hydroxylated (0001) surface of α-quartz SiO2 with 9.7 geminal Si-OH groups per nm², etch step (*O)SiF3 + SF4(g) → *OSF3 + SiF4(g) (SF4 breaking the last Si-O back bond; once the site has reacted with 1 HF), 1.44 nm² surface cell by HSE06-D3(BJ)//r²SCAN+rVV10 (remark: not checked against measurements) → reactant adsorption energy (negative if bound) -0.25 eV, reaction energy from separated reactants to separated products 0.50 eV, ΔEr for the most favorable site identified (isolated reactants → isolated products) -0.06 eV, energy of the adsorbed products relative to the separated reactants 0.51 eV
H-covered Si(001)-(2×1) with rebonded SB step edges, apart from the reacting sites, reaction SiH2Cl2(g) → SiH2Cl* + Cl* (dissociative adsorption) at two neighbouring rebonded atoms at a step's foot (bare Si and bare Si), 4.73 nm² surface cell by RPBE//r²SCAN+rVV10 (remark: not checked against measurements) → adsorption energy before reaction (negative if bound) 0.18 eV, reaction energy ΔE, separated reactants → product -1.94 eV
bare Ge(100) surface with buckled (asymmetric) dimers ordered p(2×2), reaction H2S → SH* + H* (dissociative adsorption), 1.28 nm² surface cell by r²SCAN+rVV10 (remark: not checked against measurements) → adsorption energy before reaction (negative if bound) -0.79 eV, reaction energy ΔE, separated reactants → product -1.54 eV, energy of the product at the best site found, relative to the separated reactants -1.75 eV